Computed values

1. Nb2Zr4CN5 (P2/m, monoclinic), two dopants in close proximity: r²SCAN shortest distance between the two C atoms 3.222 Å